Computed values

With ωB97M-V//ωB97X-D3(BJ), we obtain for gaseous NbEtF4 (name: ethyltetrafluoroniobium) a Nb 4d character of the excess-electron orbital in the relaxed anion of 75 %, a F 2p character of the excess-electron orbital in the relaxed anion of 15 %, an added-electron orbital character not attributable to occupied free-atom shells (geometry-optimized anion) of 7 % and a r_rms of the extra electron's orbital in the relaxed anion of 1.4 Å. With ωB97M-V//ωB97X-D3(BJ), we obtain for gaseous NbOF2 (name: difluorooxoniobium) a Nb 4d character of the excess-electron orbital in the relaxed anion of 57 %, a Nb 5s character of the excess-electron orbital in the relaxed anion of 38 % and a r_rms of the extra electron's orbital in the relaxed anion of 1.8 Å. With ωB97M-V//ωB97X-D3(BJ), we obtain for gaseous Nb(O)Me3 (name: trimethyloxoniobium) a Nb 4d character of the excess-electron orbital in the relaxed anion of 79 %, a H 1s character of the excess-electron orbital in the relaxed anion of 7 %, a C 2p character of the excess-electron orbital in the relaxed anion of 5 % and a r_rms of the extra electron's orbital in the relaxed anion of 1.6 Å.